When $\mathrm{Va_{Mo}}$ (q = 0) (site 2 of 2) in trigonal ordered TaMoS$_{3.5}$Te$_{0.5}$ (space group P3m1, No. 156) (36-atom cell, from the pure elements) is calculated with LDA (remark: doubtful: it includes the strain energy of another functional's geometry), the ΔE$_{f}$ is 6.28 eV.
We ran PBEsol on $\mathrm{Zn_{i}}$ (q = 0) in tetragonal CdZn$_{2}$Se$_{3}$ (cadmium zinc selenide) (space group I-4m2, No. 119) (30-atom cell) and found that its calculated largest eigenvalue gap in the neighborhood of the Fermi level is 0.616 eV and its calculated HOMO-LUMO gap is 0.616 eV.
We ran PBEsol on $\mathrm{Pt_{Co}}$ in full-Heusler MnCo$_{2}$Al (1 in 16) and found that its density of states within about 0.4 eV of the Fermi energy is 0.597 states/eV per atom, its near-E$_{F}$ spin polarization is 69.57 %, its total spin moment m$_{s}$ of the cell is 33.05 μ_B and its largest atomic spin magnetic moment is 2.682 μ_B.
When a sheet of HfTe5 (space group Cm) (1 layer) is calculated with LDA (remark: doubtful), the ionization potential is 4.81 eV.
We ran r²SCAN on $\mathrm{W_{Mo}}$ in monoclinic Nb$_{4}$MoSi$_{3}$ (niobium molybdenum silicide) (space group C2/c, No. 15) (1 in 4) and found that its lattice parameter along the a axis is 11.16 Å, its unit-cell parameter b is 9.963 Å, its lattice parameter c is 5.032 Å, its doped-site bond distance d$_{avg}$, averaged over the 6 nearest neighbours is 2.571 Å and its change in average atomic volume is 0.035 %.
When $\mathrm{Pd_{Pt}}$ (site 2 of 2) in orthorhombic MgScPt$_{4}$Si$_{2}$ (magnesium scandium platinum silicide) (space group Amm2, No. 38) (1 in 12) is calculated with r²SCAN, the lattice parameter along the a axis is 7.018 Å, the unit-cell parameter b is 3.532 Å, the lattice parameter c is 10.12 Å, the doped-site bond distance d$_{avg}$, averaged over the 3 nearest neighbours is 2.488 Å and the change in average atomic volume is -0.038 %.
We ran PBEsol on hexagonal ordered Hf$_{0.25}$Zr$_{0.5}$Ti$_{0.25}$N(11-20) surface (space group P-6m2, No. 187) (4.6 Å film) and found that its workfunction is 3.64 eV.
We ran HISS on the (100) surface of Ni2HfGe2 (space group I4/mmm) (5.7 Å film) and found that its workfunction is 4.66 eV.
We ran PBEsol on Ru substituting for Co (next to 8 Co) in Fe3Co5 (space group R-3m) (1 in 20) and found that its density of states within about 0.4 eV of the Fermi energy is 0.981 states/eV per atom, its near-E$_{F}$ spin polarization is -61.26 %, its total spin moment m$_{s}$ of the cell is 66.11 μ_B and its largest atomic spin magnetic moment is 2.750 μ_B.
We ran r²SCAN on $\mathrm{Va_{Ti}}$ (q = 0) (14-fold site) in orthorhombic Ti$_{5}$Ge$_{2}$Si (space group Fmmm, No. 69) (32-atom cell) and found that its density of states within about 0.4 eV of the Fermi energy is 0.966 states/eV per atom.
When orthorhombic Rh-Ag-Zn compound Rh$_{2}$AgZn$_{3}$ (space group Cmmm, No. 65) is calculated with HSE06, the density of states within about 0.2 eV of the Fermi energy is 0.120 states/eV per atom.
When $\mathrm{Va_{Ru}}$ (q = 0) in monoclinic Sr$_{2}$RuCoO$_{6}$ (strontium ruthenium cobalt oxide) (space group C2/m, No. 12) (40-atom cell, from the pure elements) is calculated with r²SCAN+rVV10 (remark: doubtful: it includes the strain energy of another functional's geometry), the ΔE$_{f}$ is 4.97 eV.